First-principles data

Task: estimate the DFT-PBEsol result for a neutral As monovacancy in As2 P1 S3 Y6 [P-1] (36-atom supercell).
Answer: density of states within about 0.4 eV of the Fermi level 0.334 states/eV per atom

Q: What does DFT-r2SCAN give for a neutral Yb vacancy in cubic Laves phase YbFe2 [Fd-3m] (24-atom cell) (remark: doubtful)?
A: The density of states within about 0.4 eV of the Fermi level is 1.973 states/eV per atom.

Task: estimate the DFT-PBEsol result for Sn at the Bi position in anti-ThCr2Si2-type La2BiO2 (substituted fraction x = 1/5).
Answer: density of states within about 0.4 eV of the Fermi level 0.210 states/eV per atom

Task: estimate the HSEsol result for Ag substituting for Au (next to 12 Au) in RhAu7 [Fm-3m] (1 in 28).
Answer: density of states within about 0.4 eV of the Fermi level 0.398 states/eV per atom

Task: estimate the DFT-PBEsol result for a neutral Ti-on-Ge antisite in Ge1 Si2 Ti5 [Ama2] (32-atom supercell).
Answer: density of states within about 0.4 eV of the Fermi level 0.803 states/eV per atom

Task: estimate the DFT-PBEsol result for B2 Sc2 Ta1 [C2/c].
Answer: density of states within about 0.4 eV of the Fermi level 0.759 states/eV per atom, shear modulus (Hill average) 54.83 GPa, Young's modulus (Hill average) 140.4 GPa, highest zone-centre vibration of the computed cell 616.3 cm⁻¹, Poisson's ratio (Hill average) 0.280 and longitudinal speed of sound in a polycrystal 5.406 km/s

Task: estimate the DFT-PBEsol result for Fe1 Re4 Si3 [I4/mcm].
Answer: density of states within about 0.4 eV of the Fermi level 0.742 states/eV per atom, spin polarisation near the Fermi level -10.49 % and largest spin moment on one atom 1.319 μB

Q: What does HISS give for a neutral Mg-on-Sn antisite in La1 Mg1 Sn1 [P63/mmc] (36-atom supercell)?
A: The density of states within about 0.4 eV of the Fermi level is 0.427 states/eV per atom.

Task: estimate the r²SCAN+SOC result for Ir3 La2 Pt1 Sn4 [P-4m2].
Answer: density of states within about 0.4 eV of the Fermi level 0.612 states/eV per atom

Task: estimate the DFT-PBEsol result for Ga substituting for Pd in PdSe2 [Pa-3] (1 in 8).
Answer: density of states within about 0.4 eV of the Fermi level 0.577 states/eV per atom

Task: estimate the r²SCAN+SOC result for Al2 Rh1 Ru2 Ta1 [P4mm].
Answer: density of states within about 0.4 eV of the Fermi level 0.535 states/eV per atom

Q: What does DFT-r2SCAN give for Pb2Si2GeC3 [Amm2]?
A: The density of states within about 0.4 eV of the Fermi level is 0.291 states/eV per atom.

Q: What does DFT-HSE06 give for FeCoNiAu3 [Pm]?
A: The density of states within about 0.4 eV of the Fermi level is 0.261 states/eV per atom, the spin polarisation near the Fermi level is -13.97 % and the largest spin moment on one atom is 3.402 μB.

Task: estimate the MVS result for Pt2CuAl [P4/mmm].
Answer: density of states within about 0.4 eV of the Fermi level 0.212 states/eV per atom

Q: What does r²SCAN+SOC give for Sc at the Ca position in Al2 Ca1 Pt3 [P6/mmm] (with 25% scandium) (remark: doubtful)?
A: The density of states within about 0.4 eV of the Fermi level is 0.320 states/eV per atom.

Task: estimate the rVV10 result for a neutral S-on-W antisite in Mo1 Nb1 S6 W1 [P3m1] (36-atom supercell).
Answer: density of states within about 0.4 eV of the Fermi level 0.380 states/eV per atom

Q: What does MVS give for Sb substituting for Ge in Mg2AgGeTe4 [I-42m] (1 in 5)?
A: The density of states within about 0.4 eV of the Fermi level is 0.255 states/eV per atom.

Q: What does DFT-PBEsol give for Al1 Co4 Ti3 [Fmmm]?
A: The density of states within about 0.4 eV of the Fermi level is 0.919 states/eV per atom, the spin polarisation near the Fermi level is 18.70 % and the largest spin moment on one atom is 0.707 μB.

Task: estimate the DFT-HSE06 result for Al at the Ga position (6-fold site) in Cu2 Ga9 Y3 [C2/m] (substituted fraction x = 1/18) (remark: doubtful: the cells may differ in a second way, such as a distortion that only some of them made, so their differences needn't come from the stated change).
Answer: density of states within about 0.4 eV of the Fermi level 0.279 states/eV per atom

Q: What does DFT-r2SCAN give for TaTi7N4 [Immm] (close pair)?
A: The density of states within about 0.4 eV of the Fermi level is 0.459 states/eV per atom.

Q: What does DFT (LDA) give for a neutral Sc monovacancy in Cu2 O4 Sc1 [I41/a] (28-atom supercell)?
A: The density of states within about 0.4 eV of the Fermi level is 0.328 states/eV per atom, the net spin moment of the cell is 0.002 μB and the largest spin moment on one atom is 0.000 μB.

Q: What does DFT-r2SCAN give for Cr4 Fe1 Mg1 O8 [Imm2]?
A: The density of states within about 0.4 eV of the Fermi level is 0.069 states/eV per atom, the spin polarisation near the Fermi level is -99.29 % and the largest spin moment on one atom is 3.365 μB.

Q: What does DFT-r2SCAN give for Cd at the Ca position in Ba2 Ca1 Sr1 [F-43m] (substituted fraction x = 1/8)?
A: The density of states within about 0.4 eV of the Fermi level is 1.374 states/eV per atom.

Task: estimate the r²SCAN+rVV10+SOC result for a neutral Ta monovacancy in S8 Ta2 V1 W1 [Imm2] (24-atom supercell).
Answer: density of states within about 0.4 eV of the Fermi level 0.473 states/eV per atom